DFT results

When Ni₃Si [Pm3̄m, #221] is calculated with r2SCAN meta-GGA, the energy released on reaction with solid magnesium is 0.54 eV per Mg atom and the first-stage gravimetric Mg uptake capacity is 10.2 %.
We ran r2SCAN meta-GGA on Rh₂PrSi₂ [I4/mmm, #139] and found that its energy released on reaction with solid magnesium is 0.01 eV per Mg atom and its first-stage gravimetric Mg uptake capacity is 53.0 %.
When Ti2Se [P63/mmc] is calculated with r2SCAN meta-GGA (remark: the crystal is unstable), the energy released on reaction with solid magnesium is 1.47 eV per Mg atom.
We ran r2SCAN meta-GGA on SnY₂ [Pnma, #62] (remark: the crystal is unstable) and found that its energy released on reaction with solid magnesium is 0.87 eV per Mg atom.